DFT results

Crystal & Space group & Case & Method & Remark & Result \\
\hline
wurtzite GaN & P63mc & interstitial N, charge +2, spin 1/2, about C1 symmetry, nucleus: Ga with 4 N at 1.89 to 2.05 Å, 2.77 Å from the atom with the most spin & HSE06 & - & quadrupole coupling eQVzz/h of ⁶⁹Ga 69.0 MHz; field-gradient asymmetry η 0.05; net spin on the atom (in its Voronoi cell) 0.033 electrons; net s spin on the atom (in its PAW sphere) 0.005 electrons; net p spin on the atom (in its PAW sphere) 0.029 electrons; net d spin on the atom (in its PAW sphere) 0.009 electrons \\
beta-Ga₂O₃ & - & point defect As_O, charge +2, spin 1/2, on the O site with 3 Ga at a mean 1.91 Å, about C1 symmetry, nucleus: Ga with 3 O at 1.80 to 1.84 Å and 1 As at 2.31 Å, 2.31 Å from the atom with the most spin & PBEsol on HSE06 geometries & this charge is never the stable one & quadrupole coupling eQVzz/h of ⁶⁹Ga 20.5 MHz; net spin on the atom (in its Voronoi cell) 0.008 electrons \\